Calculated properties

Sn3Ge3Se2S2Te2 in Cm was studied in PBEsol, where its E_f equals -0.29 eV atom⁻¹.
Hf5C2Ge2Sn in R3m was studied in r2SCAN, where its E_f equals -0.12 eV atom⁻¹.
Within PET-OMat-S (machine-learned potential), Be3CdZn2Te6 in P3m1 is found to have an E_f of -0.36 eV atom⁻¹.
Within r2SCAN, Zn3Se2Te in C222, #21 is found to have an E_f of -0.56 eV atom⁻¹.
the zinc vanadium oxide ZnVO3 in Cmcm, #63 was studied in r²SCAN+D3(BJ)-ATM, where its E_f equals -2.22 eV atom⁻¹.
Within LDA, MoSnS3Se in C2/m (remark: doubtful: it includes the strain energy of another functional's geometry) is found to have an E_f of -0.48 eV atom⁻¹.
intermetallic TaNbCrRu in P4mm, #99 was studied in r2SCAN, where its E_f equals -0.22 eV atom⁻¹.
intermetallic FeNiCu2 in P4mm, #99 was studied in PET-OMat-S (machine-learned potential), where its E_f equals 0.03 eV atom⁻¹.
intermetallic Pd2AgSn in P4/mmm, #123 was studied in r2SCAN, where its E_f equals -0.29 eV atom⁻¹.
Sr2In2PAs in P-6m2, #187 was studied in PET-OMat-S (machine-learned potential), where its E_f equals -0.45 eV atom⁻¹.
Within PET-MAD-S 1.6 (machine-learned potential), In3GaSb2As2 in P3m1, #156 is found to have an E_f of -0.25 eV atom⁻¹.
Within MACE-MPA-0 (machine-learned potential), the hafnium gallium carbide Hf6Ga2C in P4/mmm, #123 is found to have an E_f of -0.41 eV atom⁻¹.
Within SevenNet-l3i5 (machine-learned potential), KAg2PS4 in I-42m is found to have an E_f of -0.50 eV atom⁻¹.
MgNbI4 in R-3m was studied in HSE06+D3(BJ), where its E_f equals -0.98 eV atom⁻¹.
intermetallic Ca3Ir2Au in P4/mmm, #123 was studied in HSE06, where its E_f equals -0.30 eV atom⁻¹.
TlInS2-II in R-3m was studied in PET-OMAD-S (machine-learned potential), where its E_f equals -0.55 eV atom⁻¹.
Within HSE06, the mercury zinc telluride Hg3ZnTe4 in R3m, #160 is found to have an E_f of -0.35 eV atom⁻¹.
Within MS-PBEl, Nb3SeO8 in C2/m (remark: doubtful: it includes the strain energy of another functional's geometry) is found to have an E_f of -1.71 eV atom⁻¹.
Within r²SCAN+SOC, Au3Sn in Pmmn (remark: doubtful: it includes the strain energy of another functional's geometry) is found to have an E_f of 0.00 eV atom⁻¹.
intermetallic Hf3RuIn2 in P4/mmm, #123 was studied in LDA, where its E_f equals -0.38 eV atom⁻¹.
Within MACE-MPA-0 (machine-learned potential), intermetallic TaNbCo6 in P4/mmm, #123 is found to have an E_f of -0.20 eV atom⁻¹.
NaLi3Te2 in P-4m2 was studied in HSE06 (remark: doubtful: it includes the strain energy of another functional's geometry), where its E_f equals -1.11 eV atom⁻¹.
Within RPA@r²SCAN, intermetallic Ti2AlAg in P4/mmm, #123 is found to have an E_f of -0.14 eV atom⁻¹.
Sc2Zr2O7 in Fd-3m was studied in MACE-MPA-0 (machine-learned potential), where its E_f equals -3.35 eV atom⁻¹.